Calculated properties

Within r2SCAN+rVV10, Fm-3m Au(110) on Ia-3 In2O3(110) (remark: this method failed a lab check: work of separation) is found to have a separation work of 1.27 J m⁻². Within r2SCAN+rVV10, R-3m MgCN2(01-12) on R-3m RbHoSe2(10-11) is found to have a separation work of 0.301 J m⁻², a shortest interatomic distance across the interface of 2.98 Å and an interface dipole of 1.16 eV. Within r2SCAN+rVV10, Cmcm CrB(010) on Pm-3m ScPd3(100) is found to have a separation work of 5.00 J m⁻², a shortest interatomic distance across the interface of 2.45 Å and a ΔΦ (CrB relative to ScPd3) of -0.372 eV. rhombohedral AlF3(01-12)/columbite-type MgNb2O6(010) was studied in r2SCAN+rVV10, where its separation work equals 1.01 J m⁻², its shortest interatomic distance across the interface equals 1.81 Å and its interface dipole equals 0.610 eV. Within r2SCAN+rVV10, cubic LuMg(100)/cubic CaSe(100) (remark: this method failed a lab check: work of separation) is found to have a separation work of 0.827 J m⁻². Within r2SCAN+rVV10, hexagonal C(0001)/orthorhombic MoO3(100) (remark: this method failed a lab check: work of separation) is found to have a separation work of 0.327 J m⁻². Within r2SCAN+rVV10, P-3m1 MgO2H2(0001) on P-3m1 MgCl2(0001) is found to have a separation work of 0.190 J m⁻², a shortest interatomic distance across the interface of 2.41 Å and an interface dipole of 0.0332 eV. Within r2SCAN+rVV10, trigonal La2O3(0001)/orthorhombic SrGd2O4(001) is found to have a separation work of 1.17 J m⁻², a shortest interatomic distance across the interface of 2.30 Å and an interface dipole of 0.154 eV. trigonal MgBr2(0001)/tetragonal TeO2(110) was studied in r2SCAN+rVV10, where its separation work equals 0.159 J m⁻², its shortest interatomic distance across the interface equals 3.43 Å and its interface dipole equals 0.00453 eV. 3C-Ag(111)/cubic ZnS(111)A was studied in r2SCAN+rVV10 (remark: this method failed a lab check: work of separation), where its separation work equals 0.840 J m⁻². Within r2SCAN+rVV10, monoclinic Y2Si2O7(110)/monoclinic In2Ge2O7(110) is found to have a separation work of 2.32 J m⁻², a shortest interatomic distance across the interface of 2.22 Å and an interface dipole of -1.29 eV. Within r2SCAN+rVV10, cubic KMgF3(100)/orthorhombic perovskite BaTiO3(010), fit 3 is found to have a separation work of 0.858 J m⁻², a shortest interatomic distance across the interface of 2.02 Å and an interface dipole of -0.0259 eV. face-centered cubic Au(111)/hexagonal BN(0001) was studied in r2SCAN+rVV10 (remark: this method failed a lab check: work of separation), where its separation work equals 0.513 J m⁻². Within r2SCAN+rVV10, Pm-3m BaMoO3(100) on R-3m Bi(0001), fit 2 is found to have a separation work of 0.774 J m⁻², a shortest interatomic distance across the interface of 2.88 Å and a ΔΦ (BaMoO3 relative to Bi) of -1.07 eV. Within r2SCAN+rVV10, I4/mmm In(101) on Fm-3m CoSi2(111) is found to have a separation work of 1.76 J m⁻², a shortest interatomic distance across the interface of 2.60 Å and a ΔΦ (In relative to CoSi2) of -1.25 eV. orthorhombic BaNb2O6(001)/monoclinic ScNbO4(11-1) was studied in r2SCAN+rVV10, where its separation work equals 1.53 J m⁻² and its shortest interatomic distance across the interface equals 1.95 Å.